DFT (r2SCAN) predicts that Ca_Al–Hᵢ in aluminum nitride (most favourable atomic arrangement for each defect charge) (remark: not checked against measurements) has a relaxation volume of the defect with charge 0 of 13.8 Å^3, a formation energy sensitivity to equibiaxial tensile strain in the (001) plane for the defect with charge 0, ∂E_form/∂ε of -311 meV/% and a slope of defect formation energy vs. axial tensile strain, uniaxial stress in the [100] direction, q = 0 of -111 meV/%.
DFT (r2SCAN) gives N_O–Sc_Mg in magnesium oxide (most favourable atomic arrangement for each defect charge) (remark: not checked against measurements) a relaxation volume of the defect with charge 0 of 6.9 Å^3, a (dE_f/dε_∥)_min over orientations, (001) biaxial strain, tension positive, q = 0 of -102 meV/%, a max. slope of formation energy vs. (001) biaxial tensile strain across orientational variants of the defect, charge 0 of -94 meV/%, a lowest slope of formation energy vs. tensile strain among defect orientations, uniaxial stress along [110], charge 0 of -48 meV/% and a strain derivative of the defect formation energy for uniaxial stress along [110] (tensile strain positive), charge state 0, maximum over defect orientations of -44 meV/%.
hybrid DFT (HSE06) predicts that a Pdᵢ center in rutile germanium dioxide (at the global minimum of its migration energy profile) (remark: a rival form or path lies close; not checked against measurements) has a relaxation volume of the defect with charge 0 of 19.9 Å^3.
DFT (r2SCAN) gives P trapped at a vacancy of Si in RhSi [Pnma] (P next to 6 Rh and 2 Si) (remark: rough, from a coarse k-mesh) a relaxation volume ΔV_rel of -0.1 Å^3.
DFT (r2SCAN) predicts that C on Si's site next to a vacancy of Si in 4H-SiC [P63mc] (in its lowest form at each charge) (remark: the spin is unsure; not checked against measurements) has a charge-state -1 relaxation volume, Fermi level pinned to the valence band edge of -6.8 Å^3, a charge-state -1 relaxation volume, Fermi level pinned to the conduction band edge of -7.1 Å^3, a slope of defect formation energy vs. (001) biaxial tensile strain, charge state -1, Fermi level at VBM of 214 meV/%, a lowest slope of formation energy vs. tensile strain among defect orientations, uniaxial stress along [100], charge -1, Fermi level at the valence band maximum of 83 meV/% and a maximum strain derivative of the defect formation energy over orientations, uniaxial tension along [100], charge state -1, Fermi level at the VBM of 91 meV/%.
hybrid DFT (HSE06) predicts that Cd_Ga–V_Ga in gallium phosphide (most favourable atomic arrangement for each defect charge) (remark: not checked against measurements) has a charge-state -2 relaxation volume, Fermi level pinned to the valence band edge of -11.6 Å^3, a charge-state -2 relaxation volume, Fermi level pinned to the conduction band edge of -5.1 Å^3, a lower bound over defect orientations of the formation energy change per unit tensile biaxial strain in the (001) plane, charge -2, Fermi level at VBM of 8 meV/%, a maximum dE_f/dε over defect orientations for biaxial tensile strain in the (001) plane, q = -2, E_F at the VBM of 200 meV/%, a lowest slope of formation energy vs. tensile strain among defect orientations, uniaxial stress along [110], charge -2, Fermi level at the valence band maximum of -23 meV/% and a maximum strain derivative of the defect formation energy over orientations, uniaxial tension along [110], charge state -2, Fermi level at the VBM of 218 meV/%.
DD-r2SCAN gives Cd_Ga–Beᵢ in gallium nitride (most favourable atomic arrangement for each defect charge) (remark: not checked against measurements) a charge-state +1 relaxation volume, Fermi level pinned to the valence band edge of 14.2 Å^3, a charge-state +1 relaxation volume, Fermi level pinned to the conduction band edge of 20.2 Å^3, a slope of defect formation energy vs. (001) biaxial tensile strain, charge state +1, Fermi level at VBM of -263 meV/%, a lowest slope of formation energy vs. tensile strain among defect orientations, uniaxial stress along [100], charge +1, Fermi level at the valence band maximum of -100 meV/% and a maximum strain derivative of the defect formation energy over orientations, uniaxial tension along [100], charge state +1, Fermi level at the VBM of -65 meV/%.
hybrid DFT (HSE06) predicts that La_Hf–W_Hf in HZO [#7] (chemically ordered alloy, most stable configuration at every charge state) (remark: not checked against measurements) has a relaxation volume of the defect with charge 0 of 9.8 Å^3.
hybrid DFT (HSE06) predicts that As_B–V_B in cubic boron arsenide (most favourable atomic arrangement for each defect charge) (remark: the spin is unsure; not checked against measurements) has a charge-state +1 relaxation volume, Fermi level pinned to the valence band edge of 14.2 Å^3, a charge-state +1 relaxation volume, Fermi level pinned to the conduction band edge of 13.1 Å^3, a lower bound over defect orientations of the formation energy change per unit tensile biaxial strain in the (001) plane, charge +1, Fermi level at VBM of -234 meV/%, a maximum dE_f/dε over defect orientations for biaxial tensile strain in the (001) plane, q = +1, E_F at the VBM of -120 meV/%, a lowest slope of formation energy vs. tensile strain among defect orientations, uniaxial stress along [110], charge +1, Fermi level at the valence band maximum of -127 meV/% and a maximum strain derivative of the defect formation energy over orientations, uniaxial tension along [110], charge state +1, Fermi level at the VBM of -55 meV/%.
hybrid DFT (HSE06) gives Cu_Zn–Si_Zn in zinc oxide (most favourable atomic arrangement for each defect charge) (remark: a doubtful electronic state; not checked against measurements) a charge-state +2 relaxation volume, Fermi level pinned to the valence band edge of 1.5 Å^3, a charge-state +2 relaxation volume, Fermi level pinned to the conduction band edge of 6.7 Å^3, a slope of defect formation energy vs. (001) biaxial tensile strain, charge state +2, Fermi level at VBM of -85 meV/%, a lowest slope of formation energy vs. tensile strain among defect orientations, uniaxial stress along [100], charge +2, Fermi level at the valence band maximum of -30 meV/% and a maximum strain derivative of the defect formation energy over orientations, uniaxial tension along [100], charge state +2, Fermi level at the VBM of -12 meV/%.
DFT (r2SCAN) predicts that Be_B–Be_B in c-boron nitride (most favourable atomic arrangement for each defect charge) (remark: the pair may not be bound; not checked against measurements) has a charge-state -2 relaxation volume, Fermi level pinned to the valence band edge of 5.8 Å^3, a charge-state -2 relaxation volume, Fermi level pinned to the conduction band edge of 4.8 Å^3, a lower bound over defect orientations of the formation energy change per unit tensile biaxial strain in the (001) plane, charge -2, Fermi level at VBM of -232 meV/%, a maximum dE_f/dε over defect orientations for biaxial tensile strain in the (001) plane, q = -2, E_F at the VBM of -209 meV/%, a lowest slope of formation energy vs. tensile strain among defect orientations, uniaxial stress along [110], charge -2, Fermi level at the valence band maximum of -117 meV/% and a maximum strain derivative of the defect formation energy over orientations, uniaxial tension along [110], charge state -2, Fermi level at the VBM of -98 meV/%.
DFT (r2SCAN) gives Al_Ge–S_Ge in germanium (most favourable atomic arrangement for each defect charge) a charge-state -1 relaxation volume, Fermi level pinned to the valence band edge of 4.1 Å^3, a charge-state -1 relaxation volume, Fermi level pinned to the conduction band edge of -3.4 Å^3, a lower bound over defect orientations of the formation energy change per unit tensile biaxial strain in the (001) plane, charge -1, Fermi level at VBM of -32 meV/%, a maximum dE_f/dε over defect orientations for biaxial tensile strain in the (001) plane, q = -1, E_F at the VBM of -8 meV/%, a lowest slope of formation energy vs. tensile strain among defect orientations, uniaxial stress along [110], charge -1, Fermi level at the valence band maximum of -65 meV/% and a maximum strain derivative of the defect formation energy over orientations, uniaxial tension along [110], charge state -1, Fermi level at the VBM of 34 meV/%.
DD-r2SCAN predicts that Sn on Cd's site in zinc-blende CdTe [F-43m] (in its lowest form at each charge) (remark: not checked against measurements) has a relaxation volume of the defect with charge 0 of 20.4 Å^3, a formation energy sensitivity to equibiaxial tensile strain in the (001) plane for the defect with charge 0, ∂E_form/∂ε of -35 meV/% and a slope of defect formation energy vs. axial tensile strain, uniaxial stress in the [110] direction, q = 0 of -18 meV/%.
DFT (r2SCAN) gives S_O–Y_Hf in baddeleyite-type hafnium oxide (most favourable atomic arrangement for each defect charge) (remark: not checked against measurements) a charge-state -1 relaxation volume, Fermi level pinned to the valence band edge of 9.9 Å^3, a charge-state -1 relaxation volume, Fermi level pinned to the conduction band edge of 9.0 Å^3, a slope of defect formation energy vs. (001) biaxial tensile strain, charge state -1, Fermi level at VBM of -426 meV/% and a ∂E_form/∂ε for [100] uniaxial loading with free lateral relaxation, tensile strain positive, charge -1, Fermi energy at the VBM of -81 meV/%.
DFT (r2SCAN) predicts that H substituting for Si in an off-center position in vanadium disilicide [#180] (remark: another form may be the real one) has a ΔV_rel, 243-site supercell of -1.8 Å^3 and a net atomic charge of the H defect atom from Bader analysis of -0.41 e.
hybrid DFT (HSE06) gives interstitial Pd in zinc-blende InP [F-43m] (in the lowest form on its migration path) (remark: the same calculation in r2SCAN missed its lab check) a relaxation volume of the defect with charge 0 of 8.9 Å^3.
DFT (r2SCAN) gives C_Al–Y_Al in α-alumina (most favourable atomic arrangement for each defect charge) (remark: not checked against measurements) a charge-state +1 relaxation volume, Fermi level pinned to the valence band edge of 15.4 Å^3, a charge-state +1 relaxation volume, Fermi level pinned to the conduction band edge of 23.4 Å^3, a slope of defect formation energy vs. (001) biaxial tensile strain, charge state +1, Fermi level at VBM of -234 meV/%, a lowest slope of formation energy vs. tensile strain among defect orientations, uniaxial stress along [100], charge +1, Fermi level at the valence band maximum of -119 meV/% and a maximum strain derivative of the defect formation energy over orientations, uniaxial tension along [100], charge state +1, Fermi level at the VBM of -45 meV/%.
DFT (r2SCAN) predicts that a Cl_Te center in zinc telluride (most favourable atomic arrangement for each defect charge) (remark: not checked against measurements) has a charge-state +1 relaxation volume, Fermi level pinned to the valence band edge of 2.0 Å^3, a charge-state +1 relaxation volume, Fermi level pinned to the conduction band edge of 18.1 Å^3, a slope of defect formation energy vs. (001) biaxial tensile strain, charge state +1, Fermi level at VBM of -6 meV/%, a lowest slope of formation energy vs. tensile strain among defect orientations, uniaxial stress along [110], charge +1, Fermi level at the valence band maximum of -12 meV/% and a maximum strain derivative of the defect formation energy over orientations, uniaxial tension along [110], charge state +1, Fermi level at the VBM of 6 meV/%.
DFT (PBEsol) gives Pt_Zr–V_Zr in rock-salt zirconium nitride [#225] (at the global minimum of its migration energy profile) (remark: not checked against measurements) a relaxation volume ΔV_rel of 2.4 Å^3.
RPBE gives a Heᵢ center in cobalt [#194] (ferromagnetic phase, He at its ground-state site, 3 Co in its first shell) (remark: rough, from a coarse k-mesh) a relaxation volume ΔV_rel of 8.0 Å^3.
DFT (PBEsol) gives a Zrᵢ center in C-type scandium oxide (at the global minimum of its migration energy profile) (remark: not checked against measurements) a charge-state +4 relaxation volume, Fermi level pinned to the valence band edge of 16.8 Å^3 and a charge-state +4 relaxation volume, Fermi level pinned to the conduction band edge of 20.7 Å^3.
DD-r2SCAN gives a Zn_Ga center in gallium antimonide (most favourable atomic arrangement for each defect charge) (remark: not checked against measurements) a charge-state -1 relaxation volume, Fermi level pinned to the valence band edge of -2.7 Å^3, a charge-state -1 relaxation volume, Fermi level pinned to the conduction band edge of -26.0 Å^3, a slope of defect formation energy vs. (001) biaxial tensile strain, charge state -1, Fermi level at VBM of 11 meV/% and a ∂E_form/∂ε for [110] uniaxial loading with free lateral relaxation, tensile strain positive, charge -1, Fermi energy at the VBM of 5 meV/%.
DFT (r2SCAN) predicts that Be_Ga–Ti_Ga in β-gallium oxide (most favourable atomic arrangement for each defect charge) (remark: not checked against measurements) has a relaxation volume of the defect with charge 0 of -6.4 Å^3, a formation energy sensitivity to equibiaxial tensile strain in the (001) plane for the defect with charge 0, ∂E_form/∂ε of 114 meV/% and a slope of defect formation energy vs. axial tensile strain, uniaxial stress in the [100] direction, q = 0 of 16 meV/%.
DFT (r2SCAN) predicts that migration of the F interstitial in AlTa₂C [#194] (at the energy maximum along the 3D migration pathway, 3 Ta and 3 C around F, host C pushed off regular sites) (remark: rough, from a coarse k-mesh) has a relaxation volume ΔV_rel of 12.9 Å^3.